Simulation summary

With DFT (r2SCAN), we obtain for infinite-layer SrCuO2 (space group P4/mmm, No. 123) a G of 74 GPa and an E-modulus of 185 GPa.

Calculations on MnPt7 (space group Fm-3m, No. 225) with DFT (r2SCAN) yield a net magnetization of 0.00 μ_B/atom.

With r2SCAN+U+rVV10, we obtain for orthorhombic lanthanum iron oxide (space group Pnma, No. 62) a net magnetization of 0.00 μ_B/atom. As measured, it has a saturation moment per atom of 0.0088 μB (orthorhombic perovskite, single crystal, in a saturating field, weak ferromagnetic moment of canted antiferromagnet, bulk).

Calculations on BiNiO(AsO4) (space group P-1, No. 2) with r2SCAN+U yield a net magnetization of 0.00 μ_B/atom.

Calculations on LiBrO4 (space group I-4, No. 82) with r2SCAN+rVV10 yield a volume of 15.7 Å³/atom.

With DFT (r2SCAN), we obtain for the (021) surface of LuNiC2 (space group Cm) (no spin) a surface formation energy of 1.63 J m-2.

With DFT (r2SCAN), we obtain for Y4CoSn8 (space group Pmm2, No. 25) a volume of 25.0 Å³/atom.

With DFT (r2SCAN), we obtain for Ti3NbAl2 (space group P-3m1, No. 164) a volume of 16.6 Å³/atom.

Calculations on Ba4Ta2O9 (space group P63/m) with DFT (r2SCAN) yield a bulk modulus of 83 GPa.

With the RPA on a second structure type (on r2SCAN's orbitals), we obtain for aluminium arsenide (AlAs) a RPA relative energy of the rock-salt structure of 355 meV atom⁻¹.

With r2SCAN+rVV10, we obtain for Bi3InSe6 (space group Pm, No. 6) a bulk modulus of 34 GPa.

With DFT (r2SCAN), we obtain for the (110) surface plane of Na2HgGeSe4 (space group I-42m, No. 121) a surface formation energy of 0.19 J m-2.

Calculations on Ti4MnRu3 (space group P4/mmm, No. 123) (spin-restricted) with DFT (r2SCAN) yield a volume of 14.1 Å³/atom.

With hybrid DFT (HSE06), we obtain for TiSnO4 (space group P-421m) a calculated band gap of 3.49 eV.

Calculations on MgCd3Te4 (space group Amm2, No. 38) with hybrid DFT (HSE06) yield a calculated band gap of 1.91 eV.

Calculations on MgBeSi2P4 (space group I-4, No. 82) with r2SCAN+rVV10 yield a G of 51 GPa and an E-modulus of 129 GPa.